PuIn₂ in Cmmm, No. 65, +2.25% biaxial strain in the (100) plane, other dimensions held; DFT-PBEsol (remark: not the ground state); magnetic moment 0.00 μB/atom